Computed values

Calculations on B1 neptunium monosulfide (+2.4% biaxial strain in the (001) plane) with GGA-PBEsol yield a volumetric mass density of 10.86 g/cm3, an avg. NN distance rNN of 2.696 Å, a shortest center-to-vertex distance in the S coordination polyhedron of 2.696 Å, a distance from sulfur to the furthest atom in its first coordination sphere of 2.762 Å and a lattice strain Δd/d0 of the (001) planes of -0.075 %.

Calculations on C12Cl8N4Se2 [C2/m] with r2SCAN+D3(BJ) yield a volumetric mass density of 2.359 g/cm3, an avg. NN distance rNN of 1.515 Å, a unit cell dimension a of 8.648 Å, a unit cell dimension b of 6.985 Å, a c-axis lattice parameter of 15.23 Å and a β (conventional cell) of 100.9 degrees.

Calculations on the Zr-W-Pd compound Zr6WPd [I4/mmm] with r²SCAN yield a volumetric mass density of 8.343 g/cm3, an avg. NN distance rNN of 2.930 Å, a unit cell dimension a of 4.713 Å, a c-axis lattice parameter of 15.01 Å and an average nearest-neighbor distance at the 14-coordinate Zr site of 3.240 Å.

Calculations on VCsS2O8 [C2/m] with r²SCAN yield a volumetric mass density of 3.370 g/cm3, an avg. NN distance rNN of 1.651 Å, a unit cell dimension a of 8.314 Å, a unit cell dimension b of 5.185 Å, a c-axis lattice parameter of 8.631 Å and a β (conventional cell) of 95.21 degrees.

With r²SCAN, we obtain for the La-Pd-Ag compound La8Pd2Ag [C2/m] a volumetric mass density of 6.954 g/cm3, an avg. NN distance rNN of 2.964 Å, a unit cell dimension a of 19.02 Å, a unit cell dimension b of 5.405 Å, a c-axis lattice parameter of 7.009 Å and a β (conventional cell) of 108.3 degrees.

With r²SCAN, we obtain for Ru2NiGe2 (ruthenium nickel germanide) [I4mm] a volumetric mass density of 10.31 g/cm3, an avg. NN distance rNN of 2.499 Å, a unit cell dimension a of 2.980 Å, a c-axis lattice parameter of 14.72 Å and an average Ge-site bond length (first coordination sphere) of 2.666 Å.

Calculations on AlAsSSe3 [P1] with HSE yield a volumetric mass density of 3.719 g/cm3, an avg. NN distance rNN of 2.273 Å, a unit cell dimension a of 5.912 Å, a unit cell dimension b of 6.019 Å, a c-axis lattice parameter of 6.226 Å and an average nearest-neighbor distance at the 4-coordinate As site of 2.295 Å.

With GGA-PBEsol, we obtain for the Pd-Co-Au-In compound PdCoAuIn [Pmmm] a volumetric mass density of 12.88 g/cm3, an avg. NN distance rNN of 2.747 Å, a unit cell dimension a of 3.735 Å, a unit cell dimension b of 4.031 Å, a c-axis lattice parameter of 4.088 Å and an average nearest-neighbor distance at the 12-coordinate Co site of 2.795 Å.

With r²SCAN, we obtain for β-Mn-type Al2Mo3C (-1.5% biaxial strain in the (110) plane) a volumetric mass density of 7.414 g/cm3, an avg. NN distance rNN of 2.266 Å, a shortest center-to-vertex distance in the Mo coordination polyhedron of 2.124 Å, a distance from molybdenum to the furthest atom in its first coordination sphere of 2.163 Å and a lattice strain Δd/d0 of the (110) planes of 1.339 %.

With r²SCAN, we obtain for Lu2Zn3Si (lutetium zinc silicide) [Fmmm] a volumetric mass density of 8.737 g/cm3, an avg. NN distance rNN of 2.630 Å, a unit cell dimension a of 6.975 Å, a unit cell dimension b of 8.502 Å, a c-axis lattice parameter of 14.72 Å and an average nearest-neighbor distance at the 14-coordinate Lu site of 3.079 Å.

With GGA-PBEsol, we obtain for CuMoSe4 [P-1] (P-1 order with 67% unlike pairs) a volumetric mass density of 6.861 g/cm3, an avg. NN distance rNN of 2.428 Å, a unit cell dimension a of 8.110 Å, a unit cell dimension b of 8.204 Å and a c-axis lattice parameter of 8.619 Å.

Calculations on Ti4CoNi3Ge4 (titanium cobalt nickel germanide) [I-42m] with r²SCAN yield a volumetric mass density of 7.145 g/cm3, an avg. NN distance rNN of 2.480 Å, a unit cell dimension a of 5.173 Å, a c-axis lattice parameter of 12.45 Å and an average nearest-neighbor distance at the 9-coordinate Ti site of 2.670 Å.

Calculations on SnPtS4 (tin platinum sulfide) [P2/c] with HSE yield a volumetric mass density of 5.560 g/cm3, an avg. NN distance rNN of 2.407 Å, a unit cell dimension a of 7.195 Å, a unit cell dimension b of 7.201 Å, a c-axis lattice parameter of 12.34 Å and a β (conventional cell) of 124.3 degrees.

With HSE, we obtain for calcium hydride fluoride [P-43m] a volumetric mass density of 2.451 g/cm3, an avg. NN distance rNN of 2.362 Å and a unit cell dimension a of 5.461 Å.

With r²SCAN, we obtain for the Mg-Ta-Ru-Cu compound MgTaRuCu [P4222] a volumetric mass density of 10.09 g/cm3, an avg. NN distance rNN of 2.640 Å, a unit cell dimension a of 6.196 Å and a c-axis lattice parameter of 6.345 Å.

Calculations on GdSiO [R-3m] with GGA-PBEsol yield a volumetric mass density of 6.412 g/cm3, an avg. NN distance rNN of 2.310 Å, a unit cell dimension a of 3.800 Å, a c-axis lattice parameter of 25.02 Å and an average nearest-neighbor distance at the 4-coordinate Gd site of 2.282 Å.

With r²SCAN, we obtain for PbHgSe2 [Pnma] a volumetric mass density of 8.163 g/cm3, an avg. NN distance rNN of 2.681 Å, a unit cell dimension a of 7.753 Å, a unit cell dimension b of 4.181 Å, a c-axis lattice parameter of 14.20 Å and a shortest Pb–X distance (X any atom) of 2.948 Å.

Calculations on YbNi2As2 (ytterbium nickel arsenide) [I4/mmm] (+1% biaxial strain in the (100) plane) with r²SCAN yield a volumetric mass density of 9.081 g/cm3, an avg. NN distance rNN of 2.492 Å, a shortest center-to-vertex distance in the Ni coordination polyhedron of 2.335 Å, a distance from nickel to the furthest atom in its first coordination sphere of 2.344 Å and a lattice strain Δd/d0 of the (100) planes of -0.647 %.

Calculations on the Ru-Rh-In compound RuRh2In3 [P4/mmm] with r²SCAN yield a volumetric mass density of 10.93 g/cm3, an avg. NN distance rNN of 2.766 Å, a unit cell dimension a of 3.214 Å, a c-axis lattice parameter of 9.577 Å and an average In-site bond length (first coordination sphere) of 2.919 Å.

With r²SCAN, we obtain for Sn [C2/m] a volumetric mass density of 5.207 g/cm3, an avg. NN distance rNN of 2.824 Å, a unit cell dimension a of 12.90 Å, a unit cell dimension b of 4.646 Å, a c-axis lattice parameter of 7.895 Å and a β (conventional cell) of 106.3 degrees. In the lab, Sn (white tin, I41/amd) shows a density of 7.28 g/cm³ (293 K).

With GGA-PBEsol, we obtain for CaGeAs2 [I-42d] (at 0.5 GPa) a volumetric mass density of 4.449 g/cm3, an avg. NN distance rNN of 2.538 Å and an average nearest-neighbor distance at the 4-coordinate Ca site of 2.945 Å.

With HSE, we obtain for HgMg2S3 (mercury magnesium sulfide) [P3m1] a volumetric mass density of 4.024 g/cm3, an avg. NN distance rNN of 2.468 Å, a unit cell dimension a of 4.073 Å, a c-axis lattice parameter of 9.919 Å and an average nearest-neighbor distance at the 4-coordinate Hg site of 2.544 Å.

Calculations on Pb3Sn2ZnS6 (lead tin zinc sulfide) [C2/m] with GGA-PBEsol yield a volumetric mass density of 6.585 g/cm3, an avg. NN distance rNN of 2.673 Å, a unit cell dimension a of 17.83 Å, a unit cell dimension b of 4.080 Å, a c-axis lattice parameter of 8.153 Å and a β (conventional cell) of 108.3 degrees.

With GGA-PBEsol, we obtain for ZnSn4SeTe4 [R3m] a volumetric mass density of 6.597 g/cm3, an avg. NN distance rNN of 2.977 Å, a unit cell dimension a of 4.322 Å, a c-axis lattice parameter of 52.73 Å and an average nearest-neighbor distance at the 6-coordinate Sn site of 3.106 Å.